First-principles data

Task: estimate the r²SCAN result for Sc$_{5}$Co$_{2}$Ge in I4/mcm.
Answer: scandium 3d density of states at the Fermi energy per eV per scandium atom 0.79, cobalt 3d density of states at the Fermi energy per eV per cobalt atom 0.52, germanium 4s density of states at the Fermi energy per eV per germanium atom 0.014 and germanium 4p density of states at the Fermi energy per eV per germanium atom 0.15

Q: What does r²SCAN give for Rh6B3As in P21/m?
A: The rhodium 4d density of states at the Fermi energy per eV per rhodium atom is 0.63, the boron 2p density of states at the Fermi energy per eV per boron atom is 0.070, the arsenic 4s density of states at the Fermi energy per eV per arsenic atom is 0.046 and the arsenic 4p density of states at the Fermi energy per eV per arsenic atom is 0.24.

Task: estimate the r²SCAN result for Sc11Mg9Ag4 in Cmmm.
Answer: scandium 3d density of states at the Fermi energy per eV per scandium atom 1.29 and silver 4d density of states at the Fermi energy per eV per silver atom 0.041

Task: estimate the r²SCAN result for CoNi$_{2}$Ir$_{8}$ in C2/m.
Answer: cobalt 3d density of states at the Fermi energy per eV per cobalt atom 0.97, nickel 3d density of states at the Fermi energy per eV per nickel atom 1.07 and iridium 5d density of states at the Fermi energy per eV per iridium atom 0.83

Q: What does r²SCAN give for Ba$_{3}$ZrRuO$_{7}$ in I4mm?
A: The barium 5d density of states at the Fermi energy per eV per barium atom is 0.019, the zirconium 4d density of states at the Fermi energy per eV per zirconium atom is 0.014, the ruthenium 4d density of states at the Fermi energy per eV per ruthenium atom is 1.09 and the oxygen 2p density of states at the Fermi energy per eV per oxygen atom is 0.066.

Task: estimate the r²SCAN result for Li4AgGe in Cmcm.
Answer: silver 4d density of states at the Fermi energy per eV per silver atom 0.055, germanium 4s density of states at the Fermi energy per eV per germanium atom 0.053 and germanium 4p density of states at the Fermi energy per eV per germanium atom 0.60

Q: What does r²SCAN give for MoMn2Pd9 in P4/mmm?
A: The molybdenum 4d density of states at the Fermi energy per eV per molybdenum atom is 1.39, the manganese 3d density of states at the Fermi energy per eV per manganese atom is 0.16 and the palladium 4d density of states at the Fermi energy per eV per palladium atom is 0.49.

Task: estimate the r²SCAN result for CaTi$_{2}$Sb$_{2}$O in P4/mmm.
Answer: calcium 3d density of states at the Fermi energy per eV per calcium atom 0.045, titanium 3d density of states at the Fermi energy per eV per titanium atom 0.25, antimony 5s density of states at the Fermi energy per eV per antimony atom 0.005, antimony 5p density of states at the Fermi energy per eV per antimony atom 0.16 and oxygen 2p density of states at the Fermi energy per eV per oxygen atom 0.019

Task: estimate the r²SCAN result for SrCa2LaS4 in P2/m.
Answer: strontium 4d density of states at the Fermi energy per eV per strontium atom 0.28, calcium 3d density of states at the Fermi energy per eV per calcium atom 0.24, lanthanum 5d density of states at the Fermi energy per eV per lanthanum atom 0.94, lanthanum 4f density of states at the Fermi energy per eV per lanthanum atom 0.11 and sulfur 3p density of states at the Fermi energy per eV per sulfur atom 0.035

Task: estimate the r²SCAN result for AgZn$_{4}$Ga$_{5}$ in C2/m.
Answer: silver 4d density of states at the Fermi energy per eV per silver atom 0.055, zinc 3d density of states at the Fermi energy per eV per zinc atom 0.010, gallium 4s density of states at the Fermi energy per eV per gallium atom 0.093 and gallium 4p density of states at the Fermi energy per eV per gallium atom 0.31

Task: estimate the r²SCAN result for BaSr$_{8}$ in I4/mmm.
Answer: barium 5d density of states at the Fermi energy per eV per barium atom 0.92 and strontium 4d density of states at the Fermi energy per eV per strontium atom 0.57

Task: estimate the r²SCAN+rVV10 result for Nb$_{6}$TeSe$_{2}$ in C2/m.
Answer: niobium 4d density of states at the Fermi energy per eV per niobium atom 0.86, tellurium 5s density of states at the Fermi energy per eV per tellurium atom 0.019, tellurium 5p density of states at the Fermi energy per eV per tellurium atom 0.23 and selenium 4p density of states at the Fermi energy per eV per selenium atom 0.13